Task: estimate the r²SCAN result for the (110) surface of SiSe2 (silicon diselenide) (I-43m).
Answer: specific surface energy 0.41 J/m^2

Task: estimate the r²SCAN+rVV10 result for Bi2InTe3 (P-3m1).
Answer: mass density 7.75 g/cc, atomisation energy per atom 2.72 eV atom⁻¹ and total density of states (TDOS) at E_F 0.55 per eV per atom

Q: What does r²SCANh give for CuGa15As15At (Cm)?
A: The ΔH_f is -0.41 eV atom⁻¹.

Task: estimate the r²SCAN+U result for CoMn2AuO6 (C2/m).
Answer: ΔH_f -1.37 eV atom⁻¹

Task: estimate the r²SCAN result for the (011) surface of NaSr15Ir8Ta8O48 (P1).
Answer: specific surface energy 1.57 J/m^2

Task: estimate the r²SCAN result for the (0001) surface of Ti3Pd2C2 (R-3m).
Answer: specific surface energy 0.98 J/m^2

Task: estimate the r²SCAN result for the (0001) surface of Zr4Hg4C3 (P-3m1).
Answer: specific surface energy 0.47 J/m^2

Q: What does r²SCAN give for Sr23HgSi8O40 (P4)?
A: The shear elastic modulus is 51 GPa and the elastic modulus (E) is 126 GPa.